Computed values

crystal & symmetry & system & method & remark & tensile σ_ideal (first true-stress peak) [GPa] & ε_eng at peak tensile stress [%] & relative change in ideal tensile strength (ITS) compared with the undoped material [%] \\
\hline
GaAs & F-43m & ordered alloy with Si on 1 of 8 As sites, neutral Ga8As7Si cell of symmetry F-43m, in tension along [111], other stresses relaxed & r²SCAN & not checked against measurements; earlier instabilities weren't tested & 13.6 & 16.6 & 3.6 \\